Computed values

[DFT-PBE] Mg2ZnO3 in C2/m: orientationally averaged effective hole mass (harmonic average) = 1.394 m0
[MACE-MPA-0 (machine-learned potential)] InAlAsBi in P3m1: lowest optical phonon frequency at Γ (imaginary shown as negative) = 39.20 cm-1